First-principles data

Si substituting for N (site 2 of 3) in Sc3InN4 [P4/mmm] (under -2.4% of biaxial strain in the (001) plane, 1 in 16) was studied in TPSS (remark: doubtful), where its total spin magnetic moment of the cell equals 0.183 μ_B and its largest atomic spin magnetic moment equals 0.045 μ_B.
Within DFT-LDA, a C atom occupying a N lattice site in Ca2NCl [P-3m1, No. 164] (substituted fraction x = 1/9) is found to have a total spin magnetic moment of the cell of 1 μ_B and a largest atomic spin magnetic moment of 0.578 μ_B.
A neutral missing Cd atom (site 5 of 5) in MgCd5S3Se3 [P3m1, No. 156] (36-site supercell) was studied in WC (remark: doubtful: the moment doesn't fit the electron count, so bands are partly filled on this k-mesh), where its total spin magnetic moment of the cell equals 1.442 μ_B and its largest atomic spin magnetic moment equals 0.174 μ_B.
An O atom occupying a N lattice site (next to 4 Sc) in InSc2N3 [P3m1, No. 156] (doped with 16.7% oxygen) was studied in DFT (PBEsol) (remark: doubtful: the moment doesn't fit the electron count, so bands are partly filled on this k-mesh), where its total spin magnetic moment of the cell equals 0.766 μ_B and its largest atomic spin magnetic moment equals 0.231 μ_B.
A Bi atom occupying a Si lattice site (site 1 of 3) in TiSiC2 [P3m1, No. 156] (doped with 11.1% bismuth) was studied in DFT (PBEsol), where its total spin magnetic moment of the cell equals 1 μ_B and its largest atomic spin magnetic moment equals 0.085 μ_B.
Within DFT (PBEsol), Si substituting for N (site 3 of 8) in Ga3V3N8 [Pm] (1 in 16) is found to have a total spin magnetic moment of the cell of 3 μ_B.
Within DFT (PBEsol), a F atom occupying an O lattice site (site 1 of 10) in Ta3VO10 [Pm, No. 6] (doped with 5% fluorine) is found to have a total spin magnetic moment of the cell of 1 μ_B and a largest atomic spin magnetic moment of 0.330 μ_B.
Within DFT-LDA, an O atom occupying a Cl lattice site (next to 1 Ca and 2 Mg) in CaMgCl4 [C2/m, No. 12] (substituted fraction x = 1/24) is found to have a total spin magnetic moment of the cell of 1 μ_B and a largest atomic spin magnetic moment of 0.689 μ_B.